La3HgO2 (Immm) by anisotropic Eliashberg theory in r2SCAN → superconducting temperature by anisotropic Eliashberg theory in r2SCAN 1.0 K
perovskite LaPdO3 by anisotropic Eliashberg theory in r2SCAN → superconducting temperature by anisotropic Eliashberg theory in r2SCAN 9.7 K
Ti3Co3Al (Cmcm) by anisotropic Eliashberg theory in r2SCAN → superconducting temperature by anisotropic Eliashberg theory in r2SCAN 0.5 K
Ag4Zn3Al2 (P-1) by anisotropic Eliashberg theory in r2SCAN → superconducting temperature by anisotropic Eliashberg theory in r2SCAN 0.0 K
Sc5Mo2C7 (Cmmm) by anisotropic Eliashberg theory in r2SCAN → superconducting temperature by anisotropic Eliashberg theory in r2SCAN 0.0 K
LaPt2B2C (I4/mmm) by anisotropic Eliashberg theory in r2SCAN → superconducting temperature by anisotropic Eliashberg theory in r2SCAN 12.1 K; vs observed: superconducting temperature 10 K (LuNi2B2C type)
SrGaGe (P63/mmc) by anisotropic Eliashberg theory in r2SCAN → superconducting temperature by anisotropic Eliashberg theory in r2SCAN 3.7 K
B2 CuZn by anisotropic Eliashberg theory in r2SCAN → superconducting temperature by anisotropic Eliashberg theory in r2SCAN 0.0 K
Pa5Hf (C2/m) by anisotropic Eliashberg theory in r2SCAN → superconducting temperature by anisotropic Eliashberg theory in r2SCAN 1.6 K
La2Au3In5 (Cmc21) by anisotropic Eliashberg theory in r2SCAN → superconducting temperature by anisotropic Eliashberg theory in r2SCAN 1.2 K
Nb3GaC (Cmcm) by anisotropic Eliashberg theory in r2SCAN → superconducting temperature by anisotropic Eliashberg theory in r2SCAN 2.1 K
BiSc3Te2 (Immm) by anisotropic Eliashberg theory in r2SCAN → superconducting temperature by anisotropic Eliashberg theory in r2SCAN 0.7 K
Mo2C (P-31m) by anisotropic Eliashberg theory in r2SCAN → superconducting temperature by anisotropic Eliashberg theory in r2SCAN 15.4 K; vs observed: Mo2C (phase not stated): superconducting temperature 2.78 K (possibly carbon-deficient)
Y6CN2 (C2/m) by anisotropic Eliashberg theory in r2SCAN → superconducting temperature by anisotropic Eliashberg theory in r2SCAN 0.0 K
Tb3Tm (I4/mmm) by anisotropic Eliashberg theory in r2SCAN → superconducting temperature by anisotropic Eliashberg theory in r2SCAN 3.5 K
KAgCd (Imma) by anisotropic Eliashberg theory in r2SCAN → superconducting temperature by anisotropic Eliashberg theory in r2SCAN 0.0 K